r²SCAN+rVV10 gives a substitutional La impurity at the Cd site (LaCd) in CdMg₃Te₄ (space group #215) (chemically ordered alloy) a net atomic charge of La from Bader analysis, defect charge state +1 of 1.76 e. r2SCAN gives a substitutional La impurity at the Ba site (LaBa) in rhombohedral TiBaO₃ a net atomic charge of La from Bader analysis, defect charge state +1 of 2.20 e. r²SCAN+rVV10 predicts that a top La atom (originally bonded to 8 Cl) carrying 2 CF3COO (the surface has 2 Cl fewer) on LaCl₃ (101̄0) (periodic surface cell, 1.96 nm² in area) has a Bader charge of the La atom of 2.21 e, a Q_Bader(ligands, total) of -1.54 e, an outward displacement Δz of the lanthanum atom of 0.01 Å, a bond length from the La atom to its nearest bonded surface atom of 2.91 Å and a number of unbroken bonds between the La atom and the surface of 6.